NaSr2O6Cl [Fm-3m] | PBEsol | formation energy -1.4 eV per atom
InAl$_3$N$_4$ [No. 6], neutral vacant N site (VN) (site 3 of 4), 32-atom cell, from the pure elements | PBEsol (remark: doubtful: it includes the strain energy of another functional's geometry) | formation energy 4.4 eV
HfS2, sheet | HSE06@PBE | ionization potential 6.8 eV
chalcopyrite MgSiP$_2$(1 1 0) slab, 16.2 Å film | PBE | electron affinity 4.3 eV